Computed values

crystal, space group, theory, relative total energy (R-3m phase taken as zero) [meV atom⁻¹]
BSe, #42, r2SCAN+rVV10, 20.46